Compound, Case, Method, Remark, Shortest bond from adsorbate O to surface Si [Å]
"atomic O adsorbed on bare NiSi(010), in the setting Pnma, whose b is the shortest axis", coverage 0.89 per nm², RPBE, "the thin slab distorts; the surface is metastable, as it has a lower form; a bond of the surface opens", 1.73